compound	space group	system	functional	remark	result
gaseous SeCl(SH)	-	-	PBE0-D3(BJ)	-	dipole moment μ 1.68 D; HOMO eigenvalue -7.09 eV; theoretical E_LUMO − E_HOMO 4.71 eV; E_ZPE 29.2 kJ mol⁻¹; standard molar entropy at 298 K 311 J/(mol K); harmonic vibrational frequency of the most intense IR band 389 cm-1
reaction Cu(acac)* + H* → Cu* + Hacac* on Al-terminated θ-CuAl2(001)	-	Hacac: acetylacetone (enol), acac: acetylacetonate	r²SCAN+rVV10//rev-vdW-DF2	the same calculation in rev-vdW-DF2 missed its lab check; the surface itself rearranges	transition-state energy relative to the separately adsorbed reactants 1.24 eV
ZrB₂	P6/mmm	vacancy-mediated migration of Ru, Zr-site substitutional–vacancy pair, vacancy also on the Zr site	RPBE on r²SCAN geometries	the same calculation in r2SCAN missed its lab check; may not be converged with the cell's size; an upper bound	activation energy of diffusion at a fixed vacancy concentration 4.31 eV
isolated neutral Li–Mg diatomic system	-	lowest state identified, negative values mean the magnesium end is negative	scalar-relativistic r²SCAN	-	dipole moment with the atoms 0.25 Å apart -0.41 D; dipole moment with the atoms 0.3 Å apart -0.27 D; dipole moment with the atoms 0.35 Å apart 0.05 D; dipole moment with the atoms 0.4 Å apart -0.98 D; dipole moment with the atoms 0.45 Å apart -0.26 D; dipole moment with the atoms 0.5 Å apart 0.18 D
amorphous Ga-Zn oxide (Ga:Zn = 2:1)	-	O atom (bonded to 2 Ga and 1 Zn; 3.96 Å from the defect) at interstitial H (charge +1; as a hydroxyl; nearest metals Ga at 2.2 Å, Ga at 2.3 Å, Ga at 2.6 Å, Ga at 2.8 Å and Ga at 3.4 Å)	HSE06 on r²SCAN geometries	such values missed their lab check; a learned potential made the glass; the sign means little, as η is near 1	¹⁷O quadrupole coupling C_Q (eQV_zz/h) -5.43 MHz
α-quartz SiO2(0001) with 9.7 geminal silanols per nm²	-	etch step (*O)2SiF(OH) + HF(g) + HF(g) → (*O)SiF2(OH) + *OH + HF(g) (HF breaking the Si-O back bond, with a second HF as the proton's relay), 1.44 nm² cell	HSE06-D3(BJ)//r²SCAN+rVV10	not checked against measurements	coadsorption energy of the two molecules before reaction (negative = bound) -1.09 eV; ΔE (separated reactants → separated products) 0.03 eV; energy of the separated products relative to the separated reactants, at the most favourable site found -0.22 eV; E(adsorbed products) − E(separated reactants) -0.48 eV
Pca2_1 ZrO₂ (101) slab in vacuum (8 cation layers)	-	polar c axis, 1 O replaced by N on the positive surface and as many H⁺ adsorbed on the negative surface per 37 Å² cell	LDA on r²SCAN+rVV10 geometries	not checked against measurements; sensitive to the arrangement of H	vacuum level on the side the polarization points toward minus that on the opposite side 0.39 eV
cubic RuO₄	-	-	rev-vdW-DF2	-	maximum phonon frequency without non-analytical term correction (NAC) 951 cm-1; zero-point vibrational energy (ZPVE) 0.072 eV atom⁻¹; S_vib at 298 K per mole of formula units 136.3 J/(mol K)